Calculated properties

When ZnPbSSe (P4/mmm) is calculated with GGA-PBEsol (remark: without LO-TO splitting), the highest zone-center phonon is 227 cm-1.
When ordered RbBr0.5I0.5 (P4/mmm) (on the lattice of Cs2BrI) is calculated with GGA-PBE (remark: without LO-TO splitting), the highest zone-center phonon is 76 cm-1.
When indium(I) oxide (In2O) (Pn-3m) is calculated with revPBE+D3(BJ) (remark: without LO-TO splitting), the highest zone-center phonon is 309 cm-1.
We ran GGA-PBE on NbKSe3 (R3m) (remark: without LO-TO splitting) and found that its highest zone-center phonon is 253 cm-1.